Compound; System; Method; Remark; Result
tetragonal strontium titanium oxide; Rh-on-Ti substitution (Rh_Ti), charge -1, atom: Ti with 6 O at 1.89 to 1.98 Å, 3.9 Å from the defect; DFT-r2SCAN; -; "QTAIM atomic charge of Ti in the ground state 2.27 e; change in Ti Bader charge relative to the perfect crystal -0.02 e"
interstitial Ti in amorphous LaAlO3; defect charge +4, energetically preferred site of each cell, arithmetic mean over cells; DFT-r2SCAN; a learned potential made the glass; "q_Bader(Ti) 2.29 e; spin moment of the whole cell (N↑ − N↓) 0.0 μ_B"
interstitial Ti in amorphous Ta39Al14N47; relaxed from the largest voids, site-averaged; DFT-r2SCAN; a learned potential made the glass; "QB(Ti), relaxed site 1.57 e; Bader atomic volume of Ti in the relaxed resting position 9.2 Å3; magnetic moment of Ti at rest 0 μ_B; d_min(Ti–X) at rest, X = any neighbouring atom 2.03 angstrom"
interstitial Ti in amorphous AlN; defect charge +2, energetically preferred site of each cell, arithmetic mean over cells; DFT-r2SCAN; a learned potential made the glass; "q_Bader(Ti) 1.78 e; spin moment of the whole cell (N↑ − N↓) 0.0 μ_B"
monoclinic zirconium oxide; O-Ti pair (O_i–Ti_Zr), charge 0, atom: Ti with 7 O at 1.88 to 2.35 Å, part of the defect; DFT-r2SCAN; -; QTAIM atomic charge of Ti in the ground state 2.30 e
fluorine-terminated anatase TiO2(101) (5.2 terminal F/nm², 5.2 bridging F/nm²); "surface Ti atom (bonded to 2 F and 4 O, and to O of the adsorbate; 1.5 Å below the adsorbate-free surface's top heavy atom) beside intact adsorbed acetic acid, coverage 0.86 × 10¹⁴ cm⁻²"; r2SCAN on r2SCAN+rVV10 geometries; -; "atoms-in-molecules (AIM) charge on Ti in the ground state 2.40 e; net Bader charge of the core-ionized titanium atom, core-hole charge included 2.18 e"
an extra Ti atom in amorphous Si4O5N2; charge 0, mean over cells' lowest sites; DFT-r2SCAN; a learned potential made the glass; "q_Bader(Ti) 1.71 e; spin moment of the whole cell (N↑ − N↓) 1 μ_B"
interstitial Ti in amorphous HfSiO4; defect charge 0, ensemble average over cells; DFT-r2SCAN; "a learned potential made the glass; charge or spin leaves the guest in some cells"; "Bader charge of Ti at the transition state of migration 1.46 e; net spin moment at the migration saddle point 2 μ_B; d_min(Ti–X), X = any atom, migration saddle point 2.08 angstrom; host strain energy at the saddle point of the hop 6.08 eV"
monoclinic gallia; Ti-In pair (Ti_Ga–In_Ga), charge +1, on the Ga site with 6 O at 1.94 to 2.07 Å, atom: Ti with 6 O at 1.87 to 2.09 Å, part of the defect; DFT-r2SCAN; -; QTAIM atomic charge of Ti in the ground state 2.35 e
monoclinic HfO2(001) between Ti3AlC(001) electrodes; "Ti atom (bonded to 1 C at 2.13 Å, 4 Al at 2.68 to 3.00 Å and 1 Hf at 3.19 Å; 2.9 Å from the defect's centre; in the electrode's outer plane) at F on O's site (2.7 Å into the monoclinic HfO2(001) from the electrode's outer plane) in a stack"; DFT-r2SCAN; "one small model of the interface; atoms move off their sites; the stack's own moments are left out"; titanium net charge from Bader partitioning of the ground-state density 0.95 e
Si(100)-(2×1), with one Cl on each dimer atom; "Ti atom (in I3Ti; bonded to 3 I, and to Cl of the surface) of reacted TiI4 (split into ClI3Ti (with Cl from the slab, with no bond to the surface) and I (on Si)), coverage 0.85 per nm²"; r2SCAN on r2SCAN+rVV10 geometries; other products may be lower; atoms-in-molecules (AIM) charge on Ti in the ground state 1.71 e
OH-terminated α-quartz SiO2(0001) with 9.7 OH nm⁻² as geminal silanols; Ti atom (bonded to 4 F, and to 2 O of the surface) of intact adsorbed TiF4, coverage 0.70 × 10¹⁴ cm⁻²; r2SCAN on r2SCAN+rVV10 geometries; less sure, as electrons probably drifted into a level that the hole pulls down; "net Bader charge of the core-ionized titanium atom, core-hole charge included 2.30 e; ΔN_Bader of the adsorbate (core-hole state minus ground state, overestimates charge transfer) 0.31"